DFT results

Calculations on CuAsTeSe [Pnma, #62] (temperature: 300) with Boltzmann equation in r2SCAN+rVV10 yield a mean lattice thermal conductivity at 300 K by the Boltzmann equation in r2SCAN of 1.99 W/(m K), a lattice thermal conductivity in its worst direction at 300 K by the Boltzmann equation in r2SCAN of 0.87 W/(m K), a ratio of the best direction's lattice thermal conductivity to the worst's at 300 K by the Boltzmann equation in r2SCAN of 3.09, a mean width of the phonons, as a share of their frequency, at 300 K by the Boltzmann equation in r2SCAN of 3.01 % and a share of the lattice thermal conductivity that is tunnelling between modes at 300 K by the Boltzmann equation in r2SCAN of 5.59 %.
Calculations on BeCdS₂ [I4̄2d, #122] (carriers: holes) with a thermal average over PBEsol's bands (fitted to HSE06's, with spin-orbit coupling) yield a holes' conductivity mass on HSE06's bands of 0.909 mₑ.
Calculations on Ta₇AcO₁₉ [P1, #1] (temperature: 300) with Boltzmann equation in r2SCAN yield a mean lattice thermal conductivity at 300 K by the Boltzmann equation in r2SCAN of 4.57 W/(m K), a lattice thermal conductivity in r2SCAN at 300 K in the worst direction of 1.77 W/(m K), a ratio of the lattice thermal conductivity in r2SCAN at 300 K in the best direction to that in the worst of 5.3, a mean width of the phonons, as a share of their frequency, in r2SCAN at 300 K of 2.6 % and a share of the lattice thermal conductivity that is tunnelling between modes at 300 K by the Boltzmann equation in r2SCAN of 15.09 %.
Calculations on CrHfSbO6 [Pnc2] with r2SCAN+U yield a bulk modulus of 210 GPa.
With DFT-r2SCAN, we obtain for Ca₂LiC₁₂As [P3̄m1, #164] a shear modulus of 89 GPa and a Young's modulus of 217 GPa.
With perturbation theory (r2SCAN), we obtain for AlInAuCuTe₄ [I4̄, #82] (temperature: 600, bands: hse06, carriers: electrons, doping: 19) an electronic permittivity, as AMSET was given it of 11.7.
Calculations on PtK₂Te [P6₃/mmc, #194] with r2SCAN+rVV10 yield an energy of formation of -0.56 eV/atom.
Calculations on stannite ZnAg₂SiSe₄ [I4̄2m, #121] with DFT-r2SCAN yield a bulk modulus of 58 GPa.